Crystal & Case & Functional & Remark & Stable charge state q for E$_F$ anywhere in the GaN band gap [e] \\
\hline
an N dangling bond (backed by two Si) with added H near the interface of Si3N4 on the polar faces of GaN & 2.5 Å into the amorphous Si3N4 from interface 2, the N face, (000-1), of GaN against Si3N4 & HSE06 & one site in one model; shallow levels aren't counted; a lower structure may be missing; a form with H as a separate proton is probably lower & 0.00 \\